{"formula": "cubic IrPTe", "sg": "P2_13, #198", "xc": "PBE", "magnetic moment [μ_B/atom]": 0.00}
{"formula": "Cs2TlMnF6", "sg": "I4/mmm", "xc": "r2SCAN", "remark": "the magnetic order is undecided", "magnetic moment [μ_B/atom]": 0.40}
{"formula": "Sr2MgMoO6", "sg": "C2/m", "xc": "PBE", "magnetic moment [μ_B/atom]": 0.00}
{"formula": "Pd2CuSn", "sg": "I4/mmm", "xc": "r2SCAN", "magnetic moment [μ_B/atom]": 0.00}
{"formula": "GdPd6Pb", "sg": "Fm-3m", "xc": "r2SCAN", "remark": "the magnetic order is undecided", "magnetic moment [μ_B/atom]": 0.90}
{"formula": "orthorhombic Fe2ScOsO8", "sg": "Cmmm, #65", "xc": "r2SCAN+U", "magnetic moment [μ_B/atom]": 0.00}
{"formula": "trigonal Li8Fe2Pd9", "sg": "P-3m1, #164", "xc": "r2SCAN", "remark": "the magnetic order is undecided", "magnetic moment [μ_B/atom]": 0.00}
{"formula": "tetragonal CsAcSnO4", "sg": "I4mm, #107", "xc": "r2SCANh", "magnetic moment [μ_B/atom]": 0.00}
{"formula": "cubic Cs2KTbCl6", "sg": "Fm-3m, #225", "xc": "r2SCAN0", "remark": "4f moments left out", "magnetic moment [μ_B/atom]": 0.00}
{"formula": "Li2CoGeO4", "sg": "Pc", "xc": "r2SCAN", "magnetic moment [μ_B/atom]": 0.00}
{"formula": "orthorhombic CeNiOs2B2", "sg": "Cmmm, #65", "xc": "r2SCAN", "magnetic moment [μ_B/atom]": 0.00}
{"formula": "monoclinic AgFeOBr2", "sg": "P2_1/c, #14", "xc": "r2SCAN+U+rVV10", "magnetic moment [μ_B/atom]": 0.00}
{"formula": "tetragonal CsCuWSe4", "sg": "P4/n, #85", "xc": "r2SCAN+rVV10", "magnetic moment [μ_B/atom]": 0.00}
{"formula": "cubic Cs2KBi", "sg": "F-43m, #216", "xc": "r2SCAN", "magnetic moment [μ_B/atom]": 0.00}
{"formula": "MoReAl2", "sg": "P4mm", "xc": "PBE", "magnetic moment [μ_B/atom]": 0.00}
{"formula": "Ni3PtAl4", "sg": "P4/mmm", "xc": "r2SCAN", "magnetic moment [μ_B/atom]": 0.00}